Calculated properties

PBEsol on HSE06 geometries gives N incorporated on the O sublattice paired with Y incorporated on the La sublattice in A-type lanthanum(III) oxide (charge 0, spin 1/2, on the O site with 6 La at a mean 2.73 Å, about Cs symmetry, nucleus: Y with 6 O at 2.24 to 2.73 Å and 1 N at 2.69 Å, part of the defect, 2.69 Å from the atom with the most spin) (remark: the isotropic part lacks core polarization) an isotropic hyperfine constant a of yttrium-89 of 4.44 MHz and an axial component b of the ⁸⁹Y hyperfine tensor (where A∥ = a + 2b) of -0.40 MHz.

r2SCAN on HSE06 geometries predicts that Si on Y's site next to a vacancy of O in cubic Y2O3 [Ia-3] (charge +2, spin 1/2, on the Y site with 6 O at a mean 2.28 Å, about C1 symmetry, nucleus: Y with 5 O at 2.19 to 2.46 Å, with the most spin) (remark: hardly checked against measurements for such a metal; the orbital term is left out, and may be large; the isotropic part lacks core polarization) has an isotropic hyperfine constant a of yttrium-89 of -88.3 MHz and an axial component b of the ⁸⁹Y hyperfine tensor (where A∥ = a + 2b) of -6.69 MHz.

PBEsol on HSE06 geometries gives Y incorporated on the Ti sublattice in anatase titania (charge 0, spin 1/2, about C2v symmetry, nucleus: Y with 6 O at 2.12 to 2.33 Å, part of the defect, 2.33 Å from the atom with the most spin) (remark: a lower, rearranged state exists; the isotropic part lacks core polarization) an isotropic hyperfine constant a of yttrium-89 of 4.01 MHz and an axial component b of the ⁸⁹Y hyperfine tensor (where A∥ = a + 2b) of -0.45 MHz.

DD-PBE0 on HSE06 geometries predicts that C on O's site next to Y on Zr's site in monoclinic ZrO2 [P21/c] (charge 0, spin 1/2, on the O site with 3 Zr at a mean 2.09 Å, about C1 symmetry, nucleus: Y with 6 O at 2.17 to 2.36 Å and 1 C at 2.87 Å, part of the defect, 2.87 Å from the atom with the most spin) (remark: the isotropic part lacks core polarization) has an isotropic hyperfine constant a of yttrium-89 of 1.54 MHz and an axial component b of the ⁸⁹Y hyperfine tensor (where A∥ = a + 2b) of -0.19 MHz.

HSE06 hybrid DFT predicts that Y incorporated on the Zr sublattice paired with H in an interstitial position in zircon-type ZrSiO4 (charge -1, spin 1/2, about C1 symmetry, nucleus: Y with 8 O at 2.22 to 2.50 Å, part of the defect, 3.74 Å from the atom with the most spin) (remark: hardly checked against measurements for such a metal; this charge is never the stable one; the isotropic part lacks core polarization) has an isotropic hyperfine constant a of yttrium-89 of 0.11 MHz and an axial component b of the ⁸⁹Y hyperfine tensor (where A∥ = a + 2b) of -0.07 MHz.